DFT results

C3CaMg (space group Pmn2_1, orthorhombic) / PET-OMat-S (machine-learned potential) / ΘD (elastic) 491.1 K
B2FeW2 (space group Immm, orthorhombic) / PBEsol / ΘD (elastic) 586.3 K
4H-Cu (space group P6_3/mmc, hexagonal) / PET-OMAD-S (machine-learned potential) / ΘD (elastic) 355.7 K; vs experiment: Cu (fcc, Fm-3m): Debye temperature = 315 K
FrInTe2 (space group P6_3/mmc, hexagonal) / PBEsol / ΘD (elastic) 135.1 K
Cd2S4SeZn3 (space group I-4m2, tetragonal) / PBEsol / ΘD (elastic) 268.7 K
CaCd2Ga2N4 (space group Cm, monoclinic) / PBEsol / ΘD (elastic) 402.0 K
ClH2LuSe2 (space group P2_1/m, monoclinic) / PBEsol / ΘD (elastic) 151.1 K
AlGa3N3P (space group P3m1, trigonal) / PBEsol / ΘD (elastic) 531.9 K
Ba3Ca2F6Sr (space group C2/m, monoclinic) / SG4 / ΘD (elastic) 242.4 K
Ta2Al3In (space group Fmmm) / PBEsol / ΘD (elastic) 269.4 K
CdHf2Mg2O8Zn (space group Imm2, orthorhombic) / PBEsol / ΘD (elastic) 422.1 K
AlAuSe2 (space group P4_2/m, tetragonal) / PBEsol / ΘD (elastic) 121.4 K
AsCo4P3S3Se (space group R3, rhombohedral) / PET-OMat-S (machine-learned potential) / ΘD (elastic) 571.5 K
Ag2HgGeTe2Se2 (space group C2) / PBEsol / ΘD (elastic) 158.7 K
Al2InN5Sc2 (space group R3m, rhombohedral) / PBEsol / ΘD (elastic) 784.7 K
AgHfNi (space group I4mm, tetragonal) / PBEsol / ΘD (elastic) 292.5 K
Cs2PtCl2Br2 (space group Pmm2) / PBEsol / ΘD (elastic) 117.7 K
Ag4CuRuSc4 (space group Cmmm, orthorhombic) / PET-OMat-S (machine-learned potential) / ΘD (elastic) 278.2 K
BaHf3S8Sr (space group Cm, monoclinic) / MACE-MPA-0 (machine-learned potential) / ΘD (elastic) 209.8 K
BaSe4SrTi (space group P2_1/m, monoclinic) / PBEsol / ΘD (elastic) 153.7 K
BaIn2O4 (space group I4_1/amd, tetragonal) / PBEsol / ΘD (elastic) 260.0 K
AlMg4 (space group Immm, orthorhombic) / r²SCAN / ΘD (elastic) 454.2 K
RbSbZn (space group P6_3/mmc, hexagonal) / PBEsol / ΘD (elastic) 208.6 K
MgCdZn3O5 (space group R3m) / PBEsol / ΘD (elastic) 351.9 K